Simulation summary

SnAlTa4 (space group I422, no. 97) | MS1 | cell volume per atom: 18.0 A^3/atom